Task: estimate the r2SCAN+rVV10 result for I-4 Ni3P(110) on I-43m Ca4Al6O13(100) (remark: this method failed a lab check: work of separation).
Answer: work of separation 0.90 J/m²